When the loss of O⁻ from TeO(OH)2 on gas-phase electron attachment to leave neutral Te(OH)2 is calculated with r2SCAN-D4//ωB97X-D3(BJ) (remark: not checked against measurements), the thermodynamic threshold energy at 0 K is 2.84 eV.

When a K_Ge center in GeSi3 (P-4m2) (alloy with ordered site occupancies) is calculated with r2SCAN with HSE06 band edges (remark: this method missed its lab check), the (0/−) level relative to the valence band maximum is 0.64 eV and the (0/−) level's depth below the conduction band minimum is 0.28 eV.

We ran G₀W₀@r2SCAN + r2SCAN relaxation energies on a Cr_Hf center in HfZrO4 (P21) (alloy with ordered site occupancies) (remark: less sure for a partly filled d or f shell; the host's gap may be too narrow; not converged with the cell's size; not checked against measurements) and found that its (2+/+) level relative to the valence band maximum is 0.87 eV.

When a shorted capacitor of tetragonal (P4mm) PbTiO3 (001) between VO2-ended SrVO3(001) electrodes (17 cation planes thick, ending in PbO, cubic perovskite SrVO3 strained to fit the film, abrupt single-domain model, at the interface that the polarization points toward) is calculated with r2SCAN+rVV10 (remark: not checked against measurements), the number of contacts from film O to electrode V, normalized by interface area is 6.6 per nm², the shortest O(film)–V(electrode) distance is 2.06 angstrom, the average contact length d_avg from oxygen in the film to vanadium in the electrode is 2.06 angstrom, the number of contacts from film Pb to electrode V, normalized by interface area is 26.6 per nm², the shortest Pb(film)–V(electrode) distance is 3.29 angstrom and the average contact length d_avg from lead in the film to vanadium in the electrode is 3.29 angstrom.

When a stack of SiO2 on the polar faces of 4H-SiC (model 3) (interface 1, the Si face, (0001), of 4H-SiC against SiO2) is calculated with HISS (remark: one small model of the interface; the same calculation in HSE06 missed its lab check), the valence band offset (VBM of 4H-SiC less that of amorphous SiO2) is 2.89 eV and the conduction band offset (CBM of amorphous SiO2 less that of 4H-SiC) is 1.98 eV.

We ran a mean-field microkinetic model on rev-vdW-DF2 (worse than guessing on published processes) on thermal ALD of RhSi on silicon-terminated RhSi(011) (MnP structure type, b < a < c) with bis(ethylene)(cyclopentadienyl)rhodium as the precursor followed by SiH3CH3 as the co-reactant (doses: 10 Pa for 2 s then 100 Pa for 10 s, with 5 s purges) (remark: this model missed its lab check; the model has no sink for the precursor's carbon, so any that stays limits growth; no growth of RhSi, with solid C favoured; that may be false, as this functional puts deposition too far uphill; not yet steady) and found that its net GPC (Rh, 100 °C) is 0.00 atoms/nm² and its net GPC (Si, 100 °C) is 0.00 atoms/nm².

We ran RPBE//rev-vdW-DF2 on scission of surface-bound CNH into surface-bound NH and a carbon adatom on Co(0001) (remark: not checked against measurements) and found that its reaction energy E_rxn, non-interacting separate adsorbates is 0.18 eV.

We ran detailed balance with unit sticking on rev-vdW-DF2 on EtCpH on Ru(10-11) (EtCpH: 1-ethylcyclopentadiene) (remark: this method missed its lab check on binding energies) and found that its log10 k_des (s⁻¹) at 200 °C is -12.0, its log10 k_des (s⁻¹) at 300 °C is -6.6 and its log10 k_des (s⁻¹) at 400 °C is -2.8.

We ran B2GP-PLYP-D3(BJ)//ωB97X-D3(BJ) on the gas-phase dissociation ScCl3(NH3) → ScCl3 + NH3 (remark: not checked against measurements) and found that its D_0 is 1.62 eV.

When the uptake of dissolved C2H5NO2 by the aqueous [VO2(H2O)4]⁺ cation to form [VO(C2H5NO2)(OH)2(H2O)2]⁺ with loss of one H2O (ligand, in any protonation state: glycinate) is calculated with PBE0-D3(BJ)/SMD//B3LYP-D4 with 12 explicit outer waters (remark: not checked against measurements, and ωB97M-V/SMD's mean absolute error on binding constants is 1.8 log units), the decadic logarithm of K_eq at 25 °C is 0.2.

When a surface Mo atom (bonded to 10 Mo, and to O of the adsorbate; level with the adsorbate-free surface's top heavy atom; one of 2 alike) beside reacted H2O (split into OH (on Mo) and H (on Mo)) on adsorbate-free Mo(110) (surface concentration Γ = 0.89 nm⁻²) is calculated with r2SCAN+rVV10 (remark: other products may be lower), the smallest bonded Mo–Mo distance is 2.63 angstrom, the longest Mo–Mo bond length is 3.16 angstrom and the Mo–O bond length to the adsorbate is 2.12 angstrom.

We ran ωB97X-D3(BJ) on gaseous MoCp(CO) (name: carbonyl(cyclopentadienyl)molybdenum) (remark: a ground state's spin is unsure) and found that its zero-point energy is 2.528 eV.

We ran non-spin-polarized r2SCAN+rVV10//rev-vdW-DF2 in VASP on the reaction CH3CH* → CH3* + CH* on HfSi(210) (remark: the same calculation in rev-vdW-DF2 missed its lab check; these minima needn't be the lowest) and found that its forward activation energy from the local minimum immediately preceding the transition state is 1.651 eV and its E_TS − E(local minimum just after the TS) is 0.542 eV.

We ran LAK with a full core hole on r2SCAN geometries on an O atom (neighbours Ga at 1.92 Å (which has 4 O), In at 2.17 Å (5 O), In at 2.22 Å (6 O), In at 2.47 Å (6 O)) in amorphous oxide with a metal composition of In:Ga:Zn = 1:3:2 (pristine, quenched model 1, 1 eV broadening, energies calibrated against the measured ZnO peak) (remark: such values missed their lab check; a learned potential made the glass) and found that its O K-edge onset energy (σ = 0.25 Mb) is 531.89 eV, its intensity-weighted mean energy of the O K-edge absorption (528–548 eV) is 538.39 eV, its location of the 1st of 4 maxima in the O K-edge absorption cross-section is 533.7 eV, its position of the 2nd of 4 oxygen K-edge absorption peaks is 537.9 eV, its O K-edge absorption peak energy (3rd of 4 peaks) is 539.7 eV and its O K-edge XAS peak position (4th of 4 peaks) is 541.8 eV.

When an O atom (bonded to 2 Ga and 1 Zn; 3.03 Å from the defect) at an O vacancy holding one H (charge -1; as H on metal; the missing O was bonded to 1 In, 1 Ga and 1 Zn; nearest metals In at 1.6 Å, Ga at 1.7 Å, Zn at 2.5 Å, Zn at 2.7 Å and Ga at 3.7 Å) in amorphous InGaZnO4 is calculated with LAK on r2SCAN geometries (remark: such values missed their lab check; a learned potential made the glass; metals trap two of the electrons, and in HSE06 such forms are almost never as stable as charge +1), the C_Q (e²qQ/h) of ¹⁷O is 4.37 MHz.

When Sr2Cu2O5 (Pbam) (r2SCAN cell and atomic positions, with b > a > c) is calculated with DFT-r2SCAN (remark: it has a gap, or nearly one, in some functional, so may be no metal), the ρ₀λ product along a (constant mean free path approximation) is 77.6 ×10⁻¹⁶ Ω m², the ρ₀λ product along b (constant mean free path approximation) is 123 ×10⁻¹⁶ Ω m², the ρ₀λ product along c (constant mean free path approximation) is 29.7 ×10⁻¹⁶ Ω m² and the ρλ product (constant mean free path, from the direction-averaged conductivity) is 54.8 ×10⁻¹⁶ Ω m².